According to r2SCAN+rVV10, wurtzite Al0.67Sc0.33N with La on 8.33% of the cation sites ((0001) film at -3% biaxial strain, one quasi-random Al28Sc16La4N48 cell, single domain) has a clamped-ion piezoelectric constant e33 of -0.73 C/m², an internal-strain part of the piezoelectric constant e33 of 2.45 C/m² and a clamped-ion elastic constant C33 of 384 GPa. At the r2SCAN+rVV10 level, vacancy-compensated La-doped Pca2₁ ZrO$_{2}$, La on 12.5% of cation sites and vacancies on 3.12% of O sites (single-domain (001) epitaxial film at +2% in-plane biaxial strain, single Zr$_{28}$La$_{4}$O$_{62}$ SQS, 1 ∥ long axis, 3 ∥ polarization defined relative to the fluorite phase) (remark: the polar phase is strongly distorted) shows a clamped-ion piezoelectric constant e33 of 0.38 C/m², an internal-strain part of the piezoelectric constant e33 of -0.93 C/m² and a clamped-ion elastic constant C33 of 390 GPa. According to r2SCAN+rVV10, vacancy-compensated Ca-doped Pca2₁ ZrO$_{2}$, Ca on 3.12% of cation sites and vacancies on 1.56% of O sites (single-domain (111) epitaxial film at 0% in-plane biaxial strain, single Zr$_{31}$CaO$_{63}$ SQS, 1 ∥ long axis, 3 ∥ polarization defined relative to the fluorite phase) has a clamped-ion piezoelectric constant e33 of 0.61 C/m², an internal-strain part of the piezoelectric constant e33 of -2.10 C/m² and a clamped-ion elastic constant C33 of 415 GPa. At the r2SCAN+rVV10 level, wz-GaN with a cation-site Sc concentration of 25% ((0001)-oriented film at +3% biaxial strain, single Ga$_{36}$Sc$_{12}$N$_{48}$ special quasirandom structure, monodomain) shows a clamped-ion piezoelectric constant e33 of -0.71 C/m², an internal-strain part of the piezoelectric constant e33 of 3.08 C/m² and a clamped-ion elastic constant C33 of 349 GPa. At the r2SCAN+rVV10 level, orthorhombic Pca2₁ HfO$_{2}$ ((011) film, -1% biaxial strain, single domain, axis 1 = long axis, axis 3 ∥ P (fluorite reference)) shows a clamped-ion piezoelectric constant e33 of 0.63 C/m², an internal-strain part of the piezoelectric constant e33 of -2.02 C/m² and a clamped-ion elastic constant C33 of 466 GPa. At the r2SCAN+rVV10 level, polar orthorhombic (Pca21) HfO2 with Cr on 12.5% of the cation sites and compensating vacancies on 3.12% of the O sites (stress-free, one quasi-random Hf28Cr4O62 cell, single domain, axis 1 the long one and 3 along the polarization as counted from fluorite) shows a clamped-ion piezoelectric constant e33 of 0.47 C/m², an internal-strain part of the piezoelectric constant e33 of -1.61 C/m² and a clamped-ion elastic constant C33 of 448 GPa. According to r2SCAN+rVV10, Al-substituted polar orthorhombic Hf$_{0.5}$Zr$_{0.5}$O$_{2}$ with Al on 6.25% of cation sites, having compensating vacancies on 1.56% and uncompensated vacancies on 1.56% of its O sites (unstressed, one Hf$_{15}$Zr$_{15}$Al$_{2}$O$_{62}$ special quasi-random structure, single-domain, long axis labelled 1, positive 3 along the polarization relative to the fluorite parent phase) has a clamped-ion piezoelectric constant e33 of 0.57 C/m², an internal-strain part of the piezoelectric constant e33 of -2.14 C/m² and a clamped-ion elastic constant C33 of 439 GPa. At the r2SCAN+rVV10 level, vacancy-compensated Ba-doped Pca2₁ HfO$_{2}$, Ba on 3.12% of cation sites and vacancies on 1.56% of O sites (single-domain (111) epitaxial film at +2% in-plane biaxial strain, single Hf$_{31}$BaO$_{63}$ SQS, 1 ∥ long axis, 3 ∥ polarization defined relative to the fluorite phase) shows a clamped-ion piezoelectric constant e33 of 0.57 C/m², an internal-strain part of the piezoelectric constant e33 of -2.02 C/m² and a clamped-ion elastic constant C33 of 421 GPa. At the r2SCAN+rVV10 level, wurtzite AlN with 8.33% Ca on the cation sublattice and 8.33% O on the anion sublattice (stress-free, Al$_{44}$Ca$_{4}$N$_{44}$O$_{4}$ SQS supercell, one configuration, monodomain) shows a clamped-ion piezoelectric constant e33 of -0.40 C/m², an internal-strain part of the piezoelectric constant e33 of 2.06 C/m² and a clamped-ion elastic constant C33 of 427 GPa. According to r2SCAN+rVV10, Hf$_{0.5}$Zr$_{0.5}$O$_{2}$ (polar orthorhombic, No. 29) doped with Ca and W on 6.25% and 6.25% of the cation sites respectively (unstressed, one Hf$_{14}$Zr$_{14}$Ca$_{2}$W$_{2}$O$_{64}$ special quasi-random structure, single-domain, long axis labelled 1, positive 3 along the polarization relative to the fluorite parent phase) has a clamped-ion piezoelectric constant e33 of 0.63 C/m², an internal-strain part of the piezoelectric constant e33 of -2.23 C/m² and a clamped-ion elastic constant C33 of 435 GPa. According to r2SCAN+rVV10, wz-Al$_{0.67}$Sc$_{0.33}$N with a cation-site Ga concentration of 16.7% ((0001)-oriented film at +3% biaxial strain, single Al$_{24}$Sc$_{16}$Ga$_{8}$N$_{48}$ special quasirandom structure, monodomain) has a clamped-ion piezoelectric constant e33 of -0.38 C/m², an internal-strain part of the piezoelectric constant e33 of 3.79 C/m² and a clamped-ion elastic constant C33 of 330 GPa. At the r2SCAN+rVV10 level, vacancy-compensated Ca-doped Pca2₁ HfO$_{2}$, Ca on 3.12% of cation sites and vacancies on 1.56% of O sites (single-domain (001) epitaxial film at -3% in-plane biaxial strain, single Hf$_{31}$CaO$_{63}$ SQS, 1 ∥ long axis, 3 ∥ polarization defined relative to the fluorite phase) (remark: functionals disagree widely) shows a clamped-ion piezoelectric constant e33 of 0.64 C/m² and an internal-strain part of the piezoelectric constant e33 of -1.12 C/m².